When Sr$_{2}$CdUO$_{6}$ [P2$_{1}$/c] is calculated with r2SCAN meta-GGA, the energy offset between the first and second valence bands is 0.00 eV. When K$_{2}$Pd$_{3}$Te$_{4}$ [Fmmm] is calculated with r2SCAN+rVV10, the energy offset between the first and second valence bands is 0.65 eV.